Computed values

Compound; Space group; Theory; Remark; Result
tetragonal palladium oxide; P42/mmc; r2SCAN + spin-orbit coupling; The undoped crystal's own electrons and holes change the coefficient by 10 μV/K or more up to 10²¹ per cm³ at 300 K, up to 10²¹ at 600 K and up to 10²¹ at 900 K, and the second set's often at heavier doping and lower temperature too. Those values hang on the overlap, and on giving electrons and holes the same relaxation time. r2SCAN can close a real gap; "300 K thermoelectric power (TEP) without doping 17 μV K⁻¹; 600 K thermoelectric power (TEP) without doping 24 μV K⁻¹; 900 K thermoelectric power (TEP) without doping 26 μV K⁻¹"
AsBiSe2Te; R3m; r2SCAN + spin-orbit coupling; The undoped crystal's own electrons and holes change the coefficient by 10 μV/K or more up to 10¹⁸ per cm³ at 300 K, up to 10¹⁹ at 600 K and up to 10²⁰ at 900 K, and the second set's often at heavier doping and lower temperature too. Those values, of which some even have their sign reversed, hang on the gap, and on giving electrons and holes the same relaxation time. r2SCAN usually makes a gap too narrow. HSE06 gives these bands a gap of 0.24 eV; "undoped a-axis Seebeck coefficient at 300 K -154 μV K⁻¹; undoped a-axis Seebeck coefficient at 600 K -87 μV K⁻¹; undoped a-axis Seebeck coefficient at 900 K -68 μV K⁻¹; intrinsic Seebeck coefficient along the c axis at 300 K 83 μV K⁻¹; intrinsic Seebeck coefficient along the c axis at 600 K 168 μV K⁻¹; intrinsic Seebeck coefficient along the c axis at 900 K 167 μV K⁻¹"
Hg2CdTe2S; Cmc21; r2SCAN + spin-orbit coupling; The undoped crystal's own electrons and holes change the coefficient by 10 μV/K or more up to 10¹⁸ per cm³ at 300 K, up to 10¹⁹ at 600 K and up to 10²⁰ at 900 K, and the second set's often at heavier doping and lower temperature too. Those values, of which some even have their sign reversed, hang on the gap, and on giving electrons and holes the same relaxation time. r2SCAN usually makes a gap too narrow. HSE06 gives these bands a gap of 0.47 eV; "300 K thermoelectric power (TEP) without doping -151 μV K⁻¹; 600 K thermoelectric power (TEP) without doping -113 μV K⁻¹; 900 K thermoelectric power (TEP) without doping -102 μV K⁻¹"
cubic potassium hexabromoplatinate(IV); -; r2SCAN + spin-orbit coupling; The undoped crystal's own electrons and holes change the coefficient by 10 μV/K or more up to 10¹⁸ per cm³ at 900 K, and the second set's often at heavier doping and lower temperature too. Those values hang on the gap, and on giving electrons and holes the same relaxation time. r2SCAN usually makes a gap too narrow. HSE06 gives these bands a gap of 1.94 eV; "600 K thermoelectric power (TEP) without doping -630 μV K⁻¹; 900 K thermoelectric power (TEP) without doping -469 μV K⁻¹"
In5Sr3; Cmcm; r2SCAN + spin-orbit coupling; The undoped crystal's own electrons and holes change the coefficient by 10 μV/K or more up to 10²¹ per cm³ at 300 K, up to 10²¹ at 600 K and up to 10²¹ at 900 K, and the second set's often at heavier doping and lower temperature too. Those values hang on the overlap, and on giving electrons and holes the same relaxation time. r2SCAN can close a real gap. HSE06 gives these bands no gap; "undoped a-axis Seebeck coefficient at 300 K 3 μV K⁻¹; undoped a-axis Seebeck coefficient at 600 K 9 μV K⁻¹; undoped a-axis Seebeck coefficient at 900 K 17 μV K⁻¹; intrinsic b-axis thermopower at 300 K 3 μV K⁻¹; intrinsic b-axis thermopower at 600 K 7 μV K⁻¹; intrinsic b-axis thermopower at 900 K 11 μV K⁻¹"
AgErSn; P63mc; HSE06; -; "300 K thermoelectric power (TEP) without doping -11 μV K⁻¹; 600 K thermoelectric power (TEP) without doping -20 μV K⁻¹; 900 K thermoelectric power (TEP) without doping -27 μV K⁻¹"
OPYZn; R-3m; r2SCAN + spin-orbit coupling; -; "undoped a-axis Seebeck coefficient at 900 K 265 μV K⁻¹; intrinsic Seebeck coefficient along the c axis at 900 K -877 μV K⁻¹"
Au2STe; Cm; HSE06 + spin-orbit coupling; -; "undoped Seebeck coefficient along the best-conducting direction at 300 K -9 μV K⁻¹; undoped Seebeck coefficient along the best-conducting direction at 600 K -20 μV K⁻¹; undoped Seebeck coefficient along the best-conducting direction at 900 K -25 μV K⁻¹; zero-doping Seebeck coefficient at 300 K in the second most conductive principal direction -51 μV K⁻¹; zero-doping Seebeck coefficient at 600 K in the second most conductive principal direction -57 μV K⁻¹; zero-doping Seebeck coefficient at 900 K in the second most conductive principal direction -56 μV K⁻¹"
GeHgSe; P3m1; r2SCAN + spin-orbit coupling; The undoped crystal's own electrons and holes change the coefficient by 10 μV/K or more up to 10¹⁹ per cm³ at 300 K, up to 10²⁰ at 600 K and up to 10²⁰ at 900 K, and the second set's often at heavier doping and lower temperature too. Those values, of which some even have their sign reversed, hang on the gap, and on giving electrons and holes the same relaxation time. r2SCAN usually makes a gap too narrow. HSE06 gives these bands a gap of 0.20 eV; "300 K thermoelectric power (TEP) without doping -38 μV K⁻¹; 600 K thermoelectric power (TEP) without doping -42 μV K⁻¹; 900 K thermoelectric power (TEP) without doping -48 μV K⁻¹"
BaSrTe2; R-3m; r2SCAN + spin-orbit coupling; -; 900 K thermoelectric power (TEP) without doping -309 μV K⁻¹
LaAg5F8; I-4m2; r2SCAN + spin-orbit coupling; "The undoped crystal's own electrons and holes change the coefficient by 10 μV/K or more up to 10¹⁹ per cm³ at 900 K, and the second set's often at heavier doping and lower temperature too. Those values hang on the gap, and on giving electrons and holes the same relaxation time. r2SCAN usually makes a gap too narrow. HSE06 gives these bands a gap of 2.62 eV; The holes are so heavy that they may hop rather than move in bands, which the calculation assumes"; "undoped a-axis Seebeck coefficient at 900 K -646 μV K⁻¹; intrinsic Seebeck coefficient along the c axis at 900 K -696 μV K⁻¹"
zirconium disulfide; P63mc; HSE06 + spin-orbit coupling; -; "undoped a-axis Seebeck coefficient at 900 K -602 μV K⁻¹; intrinsic Seebeck coefficient along the c axis at 900 K 1053 μV K⁻¹"
yttrium(III) selenide; C2/m; r2SCAN + spin-orbit coupling; -; 900 K thermoelectric power (TEP) without doping -321 μV K⁻¹
AgIn3P2Se2; P-4m2; HSE06 + spin-orbit coupling; -; "600 K thermoelectric power (TEP) without doping -599 μV K⁻¹; 900 K thermoelectric power (TEP) without doping -397 μV K⁻¹"
Ba3SeTe2; Immm; r2SCAN + spin-orbit coupling; -; 900 K thermoelectric power (TEP) without doping -383 μV K⁻¹
TaIrSi; Pnma; HSE06 + spin-orbit coupling; -; "undoped a-axis Seebeck coefficient at 300 K 0 μV K⁻¹; undoped a-axis Seebeck coefficient at 600 K 0 μV K⁻¹; undoped a-axis Seebeck coefficient at 900 K -2 μV K⁻¹; intrinsic b-axis thermopower at 300 K -8 μV K⁻¹; intrinsic b-axis thermopower at 600 K -14 μV K⁻¹; intrinsic b-axis thermopower at 900 K -17 μV K⁻¹"